DFT results

We ran HSE06 on an O atom (bonded to 3 Si at 1.76 to 1.86 Å; 2.6 Å from the defect's centre; 1.6 Å into the Si from the interface) at interstitial H (charge +1; 0.5 Å into the amorphous SiO2 from the interface) in a stack of SiO2 on Si(001) under 1.5% biaxial compression (remark: one small model of the interface; includes a wider rearrangement of the stack) and found that its q_O (IAO, ground state) is -0.79 e.